Computed values

Formula & Case & Theory & Remark & Harmonic wavenumber [cm-1] & Harmonic wavenumber with D in place of H [cm-1] \\
\hline
α-cristobalite SiO2(101) with 4.9 single silanols per nm² & band of the Si-O stretch of O bonded to Al and Si (mixed with the Al-O stretch of O bonded to Al and Si; one mode per cell) at the reacting site after the step Al-O-H* + Hf(NMe2)4 → Al-O-Hf(NMe2)3* + HNMe2 (earlier: AlMe3 monomer binds at O-H and loses Me as CH4, then H2O replaces the grafted group's Me with OH, releasing CH4 (twice)), 1.6 nm² cell & r2SCAN+rVV10 & such values missed their lab check in r2SCAN+rVV10; the product may have lower forms & 1108 & 1110 \\